Simulation summary

Formula & Symmetry & Method & m* (hole polaron) [mₑ] \\
\hline
cubic La$_3$O$_6$Y & Ia$\bar{3}$ & DFT-r2SCAN & 4.2 \\